Task: estimate the HSE06@PBE result for Cd₃Zn₃SeTe₅ [P3m1, No. 156].
Answer: calculated max. energy gap near EF 0.989 eV and calculated occupied-unoccupied gap 0.989 eV

Q: What does HSE06 give for Li4Ca2MgSi2N6 [C2/m]?
A: The calculated max. energy gap near EF is 4.588 eV and the calculated occupied-unoccupied gap is 4.588 eV.

Task: estimate the HSE06 result for an Al_Pb center (next to 6 Te) in Pb₇S₂Te₅ [P1̄, No. 2] (substituted fraction x = 1/14).
Answer: calculated max. energy gap near EF 0.842 eV and calculated occupied-unoccupied gap 0.000 eV

Task: estimate the TM result for TlCr₅Se₈ [P1̄, No. 2].
Answer: calculated max. energy gap near EF 0.265 eV and calculated occupied-unoccupied gap 0.265 eV